HSE06 on r2SCAN geometries predicts that an O atom (bonded to 2 In and 1 Ga; 3.67 Å from the defect) at interstitial H (charge -1; as a hydroxyl; nearest metals In at 2.6 Å, Zn at 2.7 Å, In at 2.7 Å, Ga at 3.0 Å and Ga at 3.1 Å) in amorphous InGaZnO4 of low density (4.75 g/cm³) (remark: such values missed their lab check; a learned potential made the glass; metals trap two of the electrons, and in HSE06 such forms are almost never as stable as charge +1) has a C_Q(¹⁷O) of 5.00 MHz.